HSE06 hybrid DFT run on Ag5Pt3 (Cmmm, orthorhombic) (remark: doubtful: it includes the strain energy of another functional's geometry) finished: heat of formation = 0.00 eV atom⁻¹
DFT (PBEsol) run on NiCo5 (Cmmm, orthorhombic) finished: heat of formation = 0.01 eV atom⁻¹
DFT-LDA run on Hf3Zr2VN6 (P3m1) (remark: doubtful: it includes the strain energy of another functional's geometry) finished: heat of formation = -1.93 eV atom⁻¹
r2SCAN meta-GGA run on CaSnSeO6 (P312) finished: heat of formation = -1.72 eV atom⁻¹